DFT results

DFT (r2SCAN) predicts that CdSn2O3 [C2/m] has a unit-cell parameter a of 9.959 Å, a unit-cell parameter b of 5.489 Å, a unit-cell parameter c of 8.512 Å, a calculated density of 6.209 g/cc, an average nearest-neighbor distance of 2.159 Å and a lattice angle β of the conventional cell of 113.8 degrees.
DFT (PBE) predicts that BaMgSe2 [R-3m] (at 4 GPa) has a unit-cell parameter a of 4.197 Å, a unit-cell parameter c of 20.71 Å, a calculated density of 5.038 g/cc, an average nearest-neighbor distance of 2.891 Å, a distance from barium to the closest atom in its first coordination shell of 3.181 Å and a maximum first-shell bond length around barium of 3.181 Å.
DFT (PBEsol) predicts that NiIrGeSi [Pm, No. 6] (-0.75% (001) biaxial strain) has a unit-cell parameter a of 5.346 Å, a unit-cell parameter b of 3.398 Å, a unit-cell parameter c of 5.987 Å, a calculated density of 10.74 g/cc, an average nearest-neighbor distance of 2.348 Å and a distance from germanium to the closest atom in its first coordination shell of 2.358 Å.
DFT (PBE) predicts that Ga2CS [P3m1, No. 156] (+3% (0001) biaxial strain) (remark: doubtful) has a unit-cell parameter a of 3.642 Å, an average nearest-neighbor distance of 2.131 Å, a distance from sulfur to the closest atom in its first coordination shell of 2.406 Å and a maximum first-shell bond length around sulfur of 2.406 Å.